DFT results

With r2SCAN, we obtain for an O atom (neighbours Ga at 1.82 Å (which has 4 O), In at 2.12 Å (5 O), In at 2.14 Å (3 O); 3.41 Å from the defect) at an O vacancy holding one H (charge 0; as H on metal; the missing O was bonded to 2 In and 1 Ga; nearest metals Ga at 1.8 Å, In at 2.3 Å, Zn at 2.9 Å, In at 3.0 Å and Ga at 3.1 Å) in underdense amorphous InGaZnO4 of density 4.75 g/cm³ (remark: not checked against measurements; a learned potential made the glass; this form is never the stable one in HSE06) an A_iso(¹⁷O) of -94.0 MHz, a ¹⁷O hyperfine tensor eigenvalue closest to zero of -83.0 MHz, an intermediate-magnitude principal value of the ¹⁷O hyperfine tensor of -83.0 MHz and an oxygen-17 principal hyperfine parameter A of largest magnitude of -115 MHz.